Calculated properties

compound; space group; method; states at the Fermi level [per eV per atom]
Ti2Cu3; P4/nmm, tetragonal; r2SCAN; 0.30
Ti5Rh3; Im-3m, cubic; r2SCAN; 1.18
MoNiAs; Pnma, orthorhombic; r2SCAN; 0.50
ScHfIrGa; P4mm, tetragonal; r2SCAN; 0.48
Sc5IrAu2; Pbam, orthorhombic; r2SCAN; 0.76
La2MgAg4Zn3; P-4m2; r2SCAN; 0.69
orthorhombic CoSe2; -; r2SCAN; 0.28
Hf2MnPd; P4/mmm, tetragonal; r2SCAN; 0.53